When Al1 Hf3 N2 Sc1 Zr1 (P3m1) is calculated with GGA-PBE (remark: doubtful: it includes the strain energy of another functional's geometry), the formation energy from the elements is -1.1 eV/atom.
When the (001) surface of FeB-type TiSi (Pnma) (7.4 Å film) is calculated with GGA-PBEsol, the average nearest-neighbor distance ⟨d_NN⟩ is 2.442 Å, the film thickness t from the outermost nuclear positions is 6.568 Å and the min. internuclear distance is 2.355 Å.